[transition-state theory on rev-vdW-DF2//r2SCAN+rVV10] otherwise H-terminated Si(110), reaction Si3H8(g) → SiH(SiH3)2* + H* (dissociative adsorption) at two bonded surface atoms (bare Si and bare Si), 1.25 nm² simulation cell (remark: r2SCAN+rVV10 missed its lab check on barriers): log10 k (s⁻¹) for barrier crossing from the adsorbed state, 800 °C = 10.8, log10 k (s⁻¹) for barrier crossing from the adsorbed state, 1000 °C = 11.1
[transition-state theory on r2SCAN+rVV10] otherwise clean Si(001)-(2×1) with a Ge top layer, reaction Cl* + H* → HCl(g) (recombinative desorption) at the two atoms of one dimer (Ge-Cl and Ge-H), 2.36 nm² simulation cell (remark: this method missed its lab check on barriers; the products lie above the transition state): log10[k(400 °C)/s⁻¹] = 1.2, log10[k(600 °C)/s⁻¹] = 3.9, log10[k(800 °C)/s⁻¹] = 5.7, log10[k(1000 °C)/s⁻¹] = 6.9